Simulation summary

At the r2SCAN meta-GGA level, an O atom (bonded to 3 In and 1 Zn; 3.36 Å from the defect) at interstitial H (charge +1; as a hydroxyl; nearest metals Ga at 2.4 Å, Ga at 2.6 Å, In at 2.7 Å, In at 2.8 Å and In at 2.8 Å) in amorphous InGaZnO4 (remark: such values missed their lab check; a learned potential made the glass) shows a ¹⁷O QCC (C_Q) of 3.66 MHz and a quadrupolar asymmetry of 0.73.